Relaxed structures from a DFT study of randomly placed Ru atoms on Al sites in RuAl (Pm-3m); 11.8 per 100 lattice sites, or 24% of the Al sites, begun with parallel moments

They can include metastable forms, forms that only their symmetry keeps from distorting, and reference structures, such as a clean host or a free molecule. Many lattices were held, and may come from another functional. Learned potentials proposed many of the starting structures, and made any amorphous part.

A periodic cell (81 Al and 131 Ru atoms, net moment 14.7 μB), relaxed in PBEsol with the lattice free:
212
Lattice="-0.0026 -11.9193 5.9694 2.9929 -5.9611 -11.9428 14.9942 2.986 2.9904" pbc="T T T"
Ru 3.009 -5.979 -11.912
Al 4.547 -7.369 -10.4
Ru 2.943 -9.001 -8.973
Ru 6.022 -8.947 -9.002
Ru 6.01 -5.93 -8.958
Ru 8.99 -5.949 -8.979
Ru 12.015 -5.938 -8.991
Ru 2.992 -5.935 -8.916
Ru 4.504 -7.521 -7.589
Al 4.497 -4.365 -7.551
Al 4.512 -13.416 -7.479
Al 4.522 -10.443 -7.523
Al 7.492 -10.432 -7.48
Al 7.528 -7.461 -7.52
Al 10.481 -7.489 -7.507
Al 7.475 -4.453 -7.507
Al 10.512 -4.462 -7.53
Al 16.492 -4.451 -7.456
Al 13.386 -7.452 -7.445
Al 13.419 -4.414 -7.393
Ru 15.007 -8.914 -6.109
Ru 5.941 -5.923 -6.098
Ru 2.961 -14.876 -5.966
Ru 5.974 -14.901 -5.967
Ru 3.052 -11.868 -5.969
Ru 5.994 -11.88 -5.958
Ru 8.975 -11.923 -5.963
Ru 3.023 -8.945 -6.003
Ru 6.006 -8.899 -5.985
Ru 8.958 -8.909 -5.971
Ru 17.912 -8.935 -5.973
Ru 11.906 -5.966 -6.015
Ru 15.001 -5.98 -6.01
Ru 8.972 -5.927 -6.005
Ru 8.96 -3.068 -5.975
Ru 11.902 -2.957 -5.959
Ru 12.041 -11.909 -5.907
Ru 12.013 -8.988 -5.949
Ru 3.235 -5.901 -5.949
Ru 3.049 -3.067 -5.893
Ru 6.039 -2.987 -5.929
Ru 14.971 -3 -5.904
Ru 1.418 -4.714 -4.704
Al 13.443 -7.37 -4.568
Al 13.363 -4.532 -4.552
Al 4.512 -16.373 -4.471
Al 7.489 -16.37 -4.512
Al 13.498 -13.466 -4.504
Al 4.508 -13.418 -4.473
Al 7.457 -13.403 -4.48
Ru 10.476 -13.391 -4.455
Al 7.51 -10.392 -4.477
Al 10.486 -10.427 -4.473
Ru 16.359 -7.599 -4.45
Al 4.549 -7.475 -4.475
Al 10.468 -7.451 -4.489
Ru 7.418 -7.244 -4.499
Al 10.496 -4.475 -4.453
Ru 10.318 -1.486 -4.474
Al 13.41 -1.454 -4.519
Ru 4.559 -10.4 -4.427
Ru 13.716 -10.31 -4.419
Ru 7.351 -4.684 -4.422
Al 16.514 -4.446 -4.448
Ru 16.34 -10.323 -4.338
Ru 4.744 -4.452 -4.252
Ru 16.441 -1.6 -4.282
Ru 2.844 -3.032 -3.129
Ru 2.928 -14.884 -3.009
Ru 6.007 -14.864 -2.98
Ru 8.983 -14.884 -2.988
Ru 11.98 -14.876 -2.995
Ru 14.989 -14.924 -2.962
Ru 14.948 -12.025 -2.963
Ru 2.974 -11.943 -3.036
Ru 6.003 -11.897 -2.953
Ru 8.978 -11.888 -2.968
Ru 12.062 -11.913 -3.012
Ru 2.984 -8.889 -3.035
Ru 6.023 -8.885 -2.974
Ru 8.983 -8.89 -3.001
Ru 12.053 -8.917 -3.006
Ru 3.044 -5.968 -3.029
Ru 11.95 -5.98 -2.975
Ru 14.977 -5.937 -3.006
Ru 14.758 -3.065 -3.036
Ru 8.971 -3.047 -2.952
Ru 11.971 -2.966 -2.982
Ru 6.249 -2.832 -2.964
Ru 14.845 -8.763 -2.85
Ru 8.991 -5.948 -2.938
Ru 5.982 -6.096 -2.766
Ru 16.377 -10.372 -1.666
Ru 10.568 -10.349 -1.557
Ru 4.512 -4.285 -1.637
Ru 16.452 -4.298 -1.598
Ru 4.395 -1.717 -1.626
Ru 4.477 -13.387 -1.5
Al 7.519 -13.413 -1.489
Al 10.492 -13.392 -1.514
Al 16.485 -13.443 -1.458
Al 1.49 -10.429 -1.503
Al 4.483 -10.419 -1.482
Al 7.478 -10.366 -1.497
Al 1.504 -7.472 -1.493
Al 16.523 -7.362 -1.46
Al 1.508 -4.522 -1.531
Al 10.515 -1.518 -1.482
Al 1.529 -1.408 -1.534
Al 13.451 -13.454 -1.423
Al 13.473 -10.463 -1.434
Al 4.43 -7.545 -1.392
Al 7.579 -7.506 -1.37
Al 10.501 -7.461 -1.442
Al 13.418 -7.33 -1.388
Al 7.513 -4.493 -1.405
Al 10.547 -4.47 -1.436
Al 13.403 -4.509 -1.406
Al 13.447 -1.466 -1.448
Al 7.581 -1.407 -1.379
Ru 9.021 -11.841 -0.074
Ru 3.002 -5.92 -0.069
Ru 6.052 -11.969 0.01
Ru 3.011 -11.948 -0.02
Ru 11.946 -11.921 -0.002
Ru 15.017 -11.937 0.009
Ru 2.966 -8.99 0.002
Ru 6.006 -8.964 0.031
Ru 9.031 -8.981 0.034
Ru 12.015 -8.927 0.011
Ru 15.001 -8.923 -0.037
Ru 9.008 -5.966 0.034
Ru 5.962 -5.942 -0.037
Ru 15.022 -5.901 -0.015
Ru 2.977 -3.003 0.006
Ru 5.997 -2.959 -0.013
Ru 9.01 -2.968 0.022
Ru 14.963 -2.95 0.029
Ru 3.046 -0.024 -0.033
Ru 5.967 -0.014 -0.03
Ru 11.977 0.028 0.031
Ru 15.05 -0.04 -0.035
Ru 9.06 0.065 -0.009
Ru 11.972 -5.952 0.071
Ru 12.029 -2.925 0.076
Al 1.45 -13.351 1.425
Al 4.454 -7.46 1.447
Al 4.525 -13.436 1.484
Ru 7.761 -13.339 1.467
Al 16.483 -10.463 1.507
Al 1.45 -10.424 1.495
Al 4.508 -10.446 1.481
Al 7.494 -10.419 1.524
Al 10.546 -10.413 1.515
Al 13.468 -10.416 1.483
Al 1.514 -7.488 1.516
Al 10.509 -7.454 1.512
Al 7.491 -7.447 1.508
Al 13.508 -7.405 1.529
Al 4.515 -4.515 1.464
Al 7.5 -4.502 1.508
Al 10.484 -4.481 1.498
Al 13.478 -4.477 1.527
Al 4.498 -1.478 1.467
Al 10.497 -1.497 1.482
Ru 7.534 -1.438 1.502
Al 10.472 1.585 1.457
Al 1.54 -4.569 1.553
Ru 13.55 1.294 1.591
Ru 13.489 -1.302 1.657
Ru 3.023 -11.958 2.937
Ru 6.002 -2.993 2.936
Ru 6.025 -11.994 2.995
Ru 11.965 -11.933 2.998
Ru 14.942 -11.94 2.999
Ru 2.995 -8.977 2.967
Ru 5.978 -8.938 2.987
Ru 8.995 -8.945 2.996
Ru 12.018 -8.905 2.989
Ru 14.989 -8.949 2.953
Ru 3.017 -5.983 2.977
Ru 5.975 -5.982 2.986
Ru 8.986 -5.972 3.009
Ru 11.986 -5.936 3.029
Ru 15 -5.941 2.99
Ru 9.003 -2.995 2.978
Ru 15.01 -2.968 2.987
Ru 11.968 -2.95 3.015
Ru 15.199 0.045 3.047
Ru 11.836 0.074 3.037
Ru 9.032 -11.861 3.052
Ru 13.507 -1.349 4.213
Al 4.469 -10.435 4.449
Al 1.505 -10.441 4.457
Ru 7.435 -10.385 4.472
Al 13.487 -10.392 4.508
Al 10.559 -10.34 4.472
Al 4.47 -7.471 4.472
Al 10.504 -7.455 4.473
Al 13.533 -7.451 4.48
Al 7.493 -7.428 4.484
Ru 7.478 -4.488 4.484
Al 10.46 -4.521 4.482
Al 13.519 -4.498 4.472
Ru 14.978 -8.966 5.999
Ru 5.984 -8.919 5.976
Ru 8.974 -8.914 5.954
Ru 12.037 -8.937 6.005
Ru 12.008 -5.945 6.017
Ru 14.942 -5.918 6.045
Al 7.484 -10.413 7.437
Al 13.523 -7.485 7.477

A periodic cell (81 Al and 131 Ru atoms, net moment 7.4 μB), relaxed in PBEsol with the lattice free:
212
Lattice="-2.9947 5.966 -11.9731 2.9689 -11.9572 -5.9929 -14.8958 -2.9905 -0.0232" pbc="T T T"
Al -13.478 -7.507 -16.574
Al -7.486 -7.547 -16.556
Al -10.4 -7.544 -16.543
Al -4.51 -7.506 -16.476
Al -1.495 -4.454 -16.445
Ru -4.545 -4.418 -16.279
Ru -11.969 -5.995 -15.176
Ru -11.974 -8.907 -15.015
Ru -9.001 -8.926 -14.96
Ru -8.942 -5.963 -15.035
Ru -6.079 -6.024 -15.032
Ru -2.984 -5.999 -15.023
Ru -0.019 -5.957 -14.989
Ru -14.866 -5.941 -14.975
Ru -8.987 -3.046 -15.01
Ru -11.87 -2.95 -15
Ru -6.102 -2.902 -14.989
Ru -2.95 -2.933 -14.971
Ru -14.868 -2.975 -14.922
Ru -4.537 -4.467 -13.71
Al -10.499 -10.405 -13.55
Al -13.413 -10.443 -13.481
Al -4.532 -7.472 -13.511
Ru -1.446 -7.456 -13.492
Al -13.401 -7.431 -13.489
Ru -10.557 -7.271 -13.495
Ru -10.596 -4.694 -13.53
Ru -13.211 -4.558 -13.495
Al -7.471 -4.478 -13.485
Al -1.5 -4.474 -13.478
Al -4.517 -1.495 -13.46
Al -4.492 1.426 -13.482
Al -7.441 1.475 -13.486
Al -7.516 -7.517 -13.446
Al -16.504 -1.552 -13.441
Al -13.327 -1.619 -13.377
Ru -10.234 -1.506 -13.428
Ru -7.689 -1.497 -13.392
Al -1.488 -1.529 -13.421
Ru -5.988 -5.967 -12.061
Ru -3.044 -5.984 -12.075
Ru -8.982 -8.978 -12.002
Ru -3.008 -8.95 -11.987
Ru -11.921 -8.917 -12.004
Ru -8.972 -5.957 -11.979
Ru 0 -5.96 -11.997
Ru -14.925 -3.035 -12.005
Ru -6.009 -2.988 -12.033
Ru -3.049 -3.042 -12.026
Ru -14.882 -0.061 -11.997
Ru -6.026 -0.014 -11.973
Ru -3.015 -0.043 -11.955
Ru -11.926 2.921 -11.986
Ru -8.895 2.943 -11.989
Ru -14.936 2.963 -12.022
Ru -3.066 3 -12.013
Ru -5.934 -9.035 -11.941
Ru -0.077 -8.97 -11.931
Ru -14.834 -5.948 -11.943
Ru -8.98 -3.097 -11.927
Ru -11.791 -3.042 -11.899
Ru -11.908 -0.07 -11.949
Ru -8.966 0.077 -11.895
Ru -5.939 2.89 -11.9
Ru -11.959 -5.941 -11.809
Al -4.517 -7.447 -10.552
Al -1.59 -4.548 -10.556
Al -1.59 1.563 -10.6
Al -13.428 -10.482 -10.495
Al -7.444 -10.489 -10.483
Al -13.411 -7.561 -10.493
Al -10.386 -7.532 -10.464
Al -7.452 -7.483 -10.54
Al -1.479 -7.408 -10.542
Al -7.393 -4.51 -10.452
Al -4.507 -4.512 -10.502
Al -4.495 -1.511 -10.484
Al -1.536 -1.532 -10.512
Al -16.414 1.48 -10.531
Al -13.45 1.494 -10.471
Al -4.438 4.46 -10.481
Ru -1.731 -10.463 -10.399
Al -10.459 -10.443 -10.448
Al -10.4 -4.538 -10.384
Ru -13.403 -1.677 -10.407
Al -10.402 -1.451 -10.44
Al -7.444 -1.493 -10.446
Al -4.448 1.448 -10.425
Al -10.492 1.516 -10.415
Al -7.449 1.486 -10.384
Ru -4.295 -10.463 -10.291
Ru -13.519 -4.276 -10.294
Ru -0.058 -3.114 -9.07
Ru -11.925 -11.97 -8.998
Ru -8.9 -12.021 -9.022
Ru -5.961 -12.046 -9.032
Ru -11.918 -8.982 -9.001
Ru -8.889 -9.009 -8.988
Ru -5.961 -8.972 -9.015
Ru -0.061 -8.993 -9.007
Ru -12.005 -5.955 -9.011
Ru -8.93 -6.024 -9
Ru -5.966 -6.029 -9.007
Ru -3.01 -6.031 -9.009
Ru -0.022 -5.979 -9.008
Ru -8.958 -2.975 -8.976
Ru -5.942 -2.993 -9.005
Ru -2.948 -2.996 -8.996
Ru -15.148 -2.765 -8.999
Ru -14.939 -0.026 -9.021
Ru -11.935 -0.025 -8.969
Ru -2.931 -0.007 -8.966
Ru -8.969 3.015 -8.993
Ru -5.939 3.024 -8.976
Ru -2.97 2.988 -8.971
Ru -2.946 -8.801 -8.941
Ru -11.826 -2.969 -8.921
Ru -8.973 -0.001 -8.945
Ru -5.95 -0.001 -8.947
Ru -13.656 -4.424 -7.751
Ru -4.397 -10.48 -7.715
Al -13.448 -7.539 -7.572
Al -10.403 -7.534 -7.554
Al -10.366 -4.545 -7.553
Al -7.413 -4.501 -7.569
Ru -1.325 -1.543 -7.574
Al -10.47 -13.439 -7.5
Al -13.413 -10.479 -7.548
Ru -10.412 -10.477 -7.5
Al -7.434 -10.49 -7.511
Al -1.504 -10.466 -7.497
Al 1.463 -10.45 -7.501
Al -7.452 -7.477 -7.502
Al -4.536 -7.452 -7.479
Al -4.467 -4.483 -7.525
Al -1.532 -4.539 -7.481
Al -13.434 -1.451 -7.519
Al -7.464 -1.525 -7.528
Al -4.428 -1.495 -7.514
Al -10.425 1.533 -7.496
Al -7.434 1.532 -7.537
Al -4.469 1.482 -7.465
Al -1.415 -7.427 -7.433
Ru -10.385 -1.429 -7.279
Al -1.573 1.581 -7.346
Ru -11.993 -5.947 -6.194
Ru -5.916 -11.942 -6.057
Ru -5.956 -8.983 -6.05
Ru -11.969 -3.118 -6.138
Ru -2.946 -11.976 -6.041
Ru -11.94 -11.925 -6.016
Ru -8.943 -11.94 -6.005
Ru 2.894 -11.94 -6.01
Ru -2.975 -8.977 -6.033
Ru -0.013 -8.981 -5.952
Ru -11.928 -8.909 -6.021
Ru -8.951 -8.905 -5.974
Ru -8.958 -5.965 -6.01
Ru -5.988 -5.962 -6.013
Ru -2.996 -5.994 -6.015
Ru 0.041 -5.962 -5.981
Ru -8.956 -3.107 -6.008
Ru -14.834 -3 -5.998
Ru -5.98 -2.996 -6.022
Ru -2.926 -2.99 -6.017
Ru 0.076 -2.972 -5.989
Ru -14.873 0.025 -5.992
Ru -5.996 -0.022 -5.979
Ru -2.985 0 -5.955
Ru -11.975 0.072 -6.014
Ru -8.844 0.054 -5.957
Ru -0.046 -11.9 -5.911
Ru -10.459 -1.525 -4.732
Al -7.433 -10.454 -4.593
Al -10.479 -10.365 -4.561
Al -4.447 -10.448 -4.61
Al -4.518 -7.457 -4.58
Al -4.461 -4.483 -4.573
Al -4.436 -1.551 -4.568
Al -1.501 -7.463 -4.515
Al -13.374 -7.449 -4.466
Al -7.44 -7.432 -4.522
Al 1.535 -7.437 -4.509
Ru -10.58 -7.255 -4.514
Ru -10.627 -4.676 -4.483
Ru -1.462 -4.576 -4.511
Ru -7.439 -4.487 -4.495
Al -7.47 -1.574 -4.505
Al -13.377 -1.504 -4.501
Al -1.465 -1.5 -4.53
Al -1.483 1.514 -4.5
Ru -13.191 -4.601 -4.414
Ru -9.011 -3.03 -3.062
Ru -2.949 -3.032 -3.054
Ru -8.949 -6.011 -2.955
Ru -5.962 -5.955 -3.031
Ru -3.046 -6.012 -3.01
Ru 0.015 -6.009 -3.001
Ru -14.909 -3.033 -3.046
Ru -11.877 -2.98 -3
Ru -5.915 -3.001 -2.994
Ru -0.013 -2.977 -3
Ru -3.002 0.009 -3.048
Ru -5.91 -0.198 -2.934
Ru -11.93 -6.027 -2.792
Al -10.395 -4.476 -1.454
Al -7.449 -4.475 -1.502
Al -13.488 -4.435 -1.458
Al -7.482 -1.587 -1.466
Al -10.408 -1.505 -1.454
Ru -1.684 -1.476 -1.477
Ru -4.227 -1.56 -1.429

A periodic cell (81 Al and 131 Ru atoms, net moment 7.3 μB), relaxed in PBEsol with the lattice free:
212
Lattice="-2.9925 5.9713 -11.9735 2.9755 -11.9639 -5.9934 -14.8805 -2.9824 -0.0191" pbc="T T T"
Al -13.464 -7.503 -16.567
Al -10.381 -7.538 -16.54
Al -7.473 -7.545 -16.549
Al -4.493 -7.502 -16.47
Al -1.484 -4.457 -16.449
Ru -4.537 -4.413 -16.275
Ru -11.947 -5.999 -15.167
Ru -11.956 -8.898 -15.007
Ru -8.985 -8.924 -14.956
Ru -8.925 -5.959 -15.027
Ru -6.067 -6.022 -15.028
Ru -2.974 -5.995 -15.024
Ru -0.017 -5.963 -14.987
Ru -14.842 -5.937 -14.972
Ru -8.975 -3.034 -14.998
Ru -11.858 -2.934 -14.962
Ru -6.085 -2.886 -14.987
Ru -2.939 -2.93 -14.97
Ru -14.832 -2.952 -14.934
Ru -4.528 -4.464 -13.708
Al -10.482 -10.402 -13.551
Al -13.395 -10.439 -13.48
Al -4.518 -7.471 -13.508
Ru -1.448 -7.458 -13.492
Al -13.386 -7.432 -13.479
Ru -10.537 -7.268 -13.482
Ru -10.574 -4.695 -13.517
Ru -13.19 -4.563 -13.494
Al -7.449 -4.467 -13.485
Al -1.491 -4.473 -13.475
Al -16.443 -1.513 -13.461
Al -4.5 -1.482 -13.464
Al -4.485 1.433 -13.482
Al -7.44 1.492 -13.499
Al -7.497 -7.52 -13.447
Ru -10.208 -1.501 -13.402
Ru -7.676 -1.472 -13.4
Al -1.475 -1.517 -13.437
Al -13.374 -1.612 -13.346
Ru -5.977 -5.966 -12.059
Ru -3.034 -5.982 -12.07
Ru -8.964 -8.979 -11.998
Ru -2.998 -8.952 -11.982
Ru -11.904 -8.915 -12
Ru -8.947 -5.957 -11.979
Ru 0.002 -5.967 -11.997
Ru -14.912 -3.037 -11.989
Ru -5.992 -2.978 -12.033
Ru -3.035 -3.038 -12.028
Ru -14.877 -0.046 -11.983
Ru -6.015 0 -11.977
Ru -2.995 -0.032 -11.967
Ru -11.919 2.937 -11.987
Ru -14.933 2.984 -12.005
Ru -8.88 2.956 -11.977
Ru -3.056 3.009 -12.03
Ru -5.917 -9.041 -11.941
Ru -0.074 -8.965 -11.932
Ru -14.816 -5.94 -11.937
Ru -8.954 -3.095 -11.926
Ru -11.785 -3.036 -11.898
Ru -11.905 -0.058 -11.937
Ru -8.945 0.093 -11.887
Ru -5.936 2.9 -11.901
Ru -11.945 -5.935 -11.796
Al -4.504 -7.451 -10.552
Al -1.577 -4.549 -10.55
Al -1.591 1.565 -10.598
Al -13.407 -10.48 -10.491
Al -7.425 -10.493 -10.478
Al -13.398 -7.558 -10.492
Al -10.369 -7.532 -10.464
Al -7.436 -7.489 -10.536
Al -1.468 -7.406 -10.529
Al -7.377 -4.502 -10.453
Al -4.494 -4.509 -10.508
Al -4.477 -1.499 -10.495
Al -1.531 -1.538 -10.505
Al -16.399 1.493 -10.523
Al -13.447 1.511 -10.468
Al -4.43 4.468 -10.489
Ru -1.719 -10.459 -10.393
Al -10.445 -10.44 -10.444
Al -10.383 -4.531 -10.39
Ru -13.393 -1.67 -10.396
Al -7.427 -1.482 -10.447
Al -10.388 -1.439 -10.45
Al -10.482 1.53 -10.412
Al -7.434 1.495 -10.38
Al -4.434 1.46 -10.437
Ru -4.278 -10.469 -10.285
Ru -13.509 -4.271 -10.278
Ru -0.045 -3.119 -9.054
Ru -5.945 -12.054 -9.021
Ru -11.906 -11.974 -8.99
Ru -8.883 -12.017 -9.024
Ru -11.907 -8.977 -9.001
Ru -8.88 -9.009 -8.984
Ru -5.941 -8.98 -9.017
Ru -0.052 -8.989 -9.001
Ru -8.916 -6.025 -9.009
Ru -5.946 -6.027 -9.016
Ru -3.004 -6.028 -9.004
Ru -0.003 -5.976 -8.995
Ru -11.989 -5.947 -9.002
Ru -8.946 -2.961 -8.982
Ru -5.921 -2.984 -9.019
Ru -2.946 -2.997 -8.99
Ru -15.132 -2.754 -8.985
Ru -14.918 -0.019 -9.015
Ru -11.924 -0.012 -8.968
Ru -5.93 0.01 -8.952
Ru -2.932 -0.01 -8.966
Ru -8.956 3.024 -8.99
Ru -5.932 3.029 -8.979
Ru -2.973 2.996 -8.973
Ru -2.941 -8.798 -8.931
Ru -11.803 -2.958 -8.929
Ru -8.961 0.013 -8.948
Ru -4.382 -10.484 -7.707
Ru -13.63 -4.413 -7.728
Al -10.427 -7.533 -7.563
Al -10.384 -4.537 -7.563
Al -7.376 -4.485 -7.605
Ru -1.321 -1.544 -7.579
Al -10.428 -13.443 -7.507
Al -13.382 -10.469 -7.531
Ru -10.398 -10.477 -7.498
Al -7.414 -10.495 -7.509
Al -1.494 -10.464 -7.492
Al 1.457 -10.443 -7.486
Al -13.396 -7.509 -7.538
Al -7.404 -7.504 -7.535
Al -4.538 -7.443 -7.463
Al -4.476 -4.481 -7.509
Al -1.526 -4.545 -7.482
Al -13.4 -1.459 -7.507
Al -7.427 -1.504 -7.546
Al -4.444 -1.506 -7.501
Al -10.412 1.543 -7.495
Al -7.421 1.538 -7.536
Al -4.461 1.488 -7.463
Al -1.405 -7.425 -7.428
Al -1.584 1.591 -7.351
Ru -10.396 -1.404 -7.286
Ru -8.914 -5.996 -6.139
Ru -11.947 -5.909 -6.105
Ru -11.945 -3.113 -6.106
Ru -8.932 -3.077 -6.084
Ru -2.929 -11.971 -6.027
Ru -11.913 -11.922 -6.008
Ru -8.93 -11.929 -5.996
Ru -5.902 -11.94 -6.044
Ru 2.905 -11.948 -6.027
Ru -5.947 -8.985 -6.038
Ru -2.967 -8.97 -6.028
Ru -11.89 -8.899 -5.998
Ru -8.925 -8.897 -5.984
Ru -6.016 -5.952 -5.992
Ru -2.995 -5.992 -6.012
Ru 0.054 -5.956 -5.979
Ru -14.844 -2.97 -6.002
Ru -6.022 -3.023 -5.997
Ru -2.927 -2.991 -6.02
Ru 0.073 -2.98 -5.994
Ru -14.858 0.035 -5.991
Ru -5.99 -0.016 -5.971
Ru -2.991 -0.002 -5.957
Ru -11.964 0.09 -6.011
Ru -8.828 0.057 -5.964
Ru -0.042 -11.908 -5.911
Ru -0.005 -8.977 -5.944
Ru -10.444 -1.514 -4.737
Al -7.422 -10.448 -4.576
Al -4.435 -10.441 -4.599
Al -4.519 -7.447 -4.572
Al -4.473 -4.477 -4.572
Al -4.451 -1.566 -4.569
Al -10.45 -10.36 -4.549
Al -1.488 -7.455 -4.511
Al -13.341 -7.442 -4.466
Al -7.446 -7.421 -4.507
Al 1.545 -7.436 -4.503
Ru -10.422 -7.239 -4.521
Ru -10.3 -4.66 -4.489
Ru -7.669 -4.557 -4.465
Ru -1.467 -4.579 -4.521
Al -7.468 -1.575 -4.505
Al -13.363 -1.494 -4.502
Al -1.47 -1.494 -4.539
Al -1.5 1.526 -4.505
Ru -13.296 -4.521 -4.4
Ru -2.946 -3.029 -3.06
Ru -3.041 -6.005 -3.01
Ru 0.023 -5.991 -3.005
Ru -5.966 -5.937 -3.04
Ru -14.924 -3.002 -3.032
Ru -11.843 -2.986 -3.044
Ru -9.001 -2.982 -2.988
Ru -5.949 -3.022 -3.009
Ru -0.023 -2.981 -3.006
Ru -3.006 0.012 -3.05
Ru -11.888 -5.977 -2.885
Ru -5.902 -0.195 -2.935
Ru -8.94 -6.051 -2.816
Al -7.421 -4.46 -1.469
Al -13.446 -4.436 -1.476
Ru -1.689 -1.472 -1.476
Al -10.43 -4.467 -1.434
Al -7.448 -1.563 -1.439
Ru -4.234 -1.562 -1.437
Al -10.431 -1.485 -1.433
